| crystal | symmetry | system | method | remark | result |
|---|---|---|---|---|---|
| Hf2BiN | P63/mmc | - | PBEsol | - | volume 17.2 Å³/atom |
| orthorhombic Al4 As3 Sb1 | Pmm2, no. 25 | at 3 GPa | r2SCAN | - | lattice constant a 4.049 Å; lattice constant b 8.108 Å; lattice constant c 5.719 Å; density 4.020 g/cm³; mean distance to the nearest neighbour 2.455 Å; shortest distance from Sb to its first shell of neighbours 2.587 Å |
| trigonal C4 Hf1 Si1 Ti2 | P3m1, no. 156 | - | r2SCAN | - | hole mass (harmonic mean over directions) 1.177 m_e |
| Sc2GeO | P63/mmc | - | PBEsol | - | density 5.068 g/cm³; mean distance to the nearest neighbour 2.358 Å; lattice constant a 3.176 Å; lattice constant c 13.39 Å; mean distance from the O site to its 6 nearest neighbours 2.213 Å |
| trigonal Mg-Pd-Au compound MgPd3Au2 | P-3m1, no. 164 | - | r2SCAN | - | lowest optical phonon at the zone centre (negative if imaginary) 69.65 cm⁻¹ |
| chalcopyrite CdGeP2 | I-42d | - | PET-OMat-S (machine-learned potential) | without LO-TO splitting | highest zone-center phonon frequency 364 cm-1 |
| monoclinic Cd5 Hg1 S4 Se2 | C2, no. 5 | - | r2SCAN+D3(BJ) | - | hole mass (harmonic mean over directions) 0.662 m_e; shear modulus (Hill average) 19.25 GPa; Young's modulus (Hill average) 44.55 GPa; highest zone-centre vibration of the computed cell 325.7 cm⁻¹; Poisson's ratio (Hill average) 0.157; longitudinal speed of sound in a polycrystal 2.707 km/s |
| orthorhombic Al3 Ga2 P3 Sb2 | Imm2, no. 44 | - | rSCAN | - | calculated smallest direct gap 1.137 eV |
| trigonal Ge2 In2 S5 | P-3m1, no. 164 | - | SOGGA | doubtful: it includes the strain energy of another functional's geometry | formation energy -0.39 eV/atom |
| monoclinic Ca1 Ge2 Se4 Sr1 | P2/m, no. 10 | - | PBEsol | - | lowest optical phonon at the zone centre (negative if imaginary) 38.11 cm⁻¹ |
| Cd2Hg2ZnS5 | I-4m2 | -1% biaxial strain in the (001) plane | r2SCAN | - | energy relative to the unstrained cell 0.786 meV/atom; mean in-plane stress, positive in tension -0.523 GPa |
| rhombohedral BaSrBiBr (barium strontium bismuth bromide) | R-3m, no. 166 | - | DD-r2SCANH | - | calculated band gap 2.86 eV |
| cubic Sc-Ir-Co-Al compound ScIrCoAl | F-43m, no. 216 | - | HSE06 | - | Poisson's ratio (Hill average) 0.230; longitudinal speed of sound in a polycrystal 6.051 km/s; transverse speed of sound in a polycrystal 3.582 km/s; elastic Debye temperature 490.0 K |
| TiAs2O6H2 | P-3 | on the lattice of TiAs2O6F2 | HSE06+D3(BJ) | without LO-TO splitting | highest zone-center phonon frequency 2292 cm-1 |
| monoclinic N1 P1 Y10 | P2/m, no. 10 | - | PET-MAD-S 1.6 (machine-learned potential) | - | volume 29.5 Å³/atom |
| NaAgCdSiTe4 | I-4 | - | PET-OMat-S (machine-learned potential) | - | bulk modulus 29 GPa |